First-principles data

[PBEsol] isolated Co(ads) on biaxially strained Cu(111) (ε = −3%, compressive) (remark: the same calculation in r2SCAN+rVV10 missed its lab check on metal adatoms): ΔE_ads from the free atom (negative = exothermic) = -3.294 eV
[r2SCAN+rVV10] Mn monomer on Ag(110) (remark: this method missed its lab check on metal adatoms): ΔE_ads from the free atom (negative = exothermic) = -2.594 eV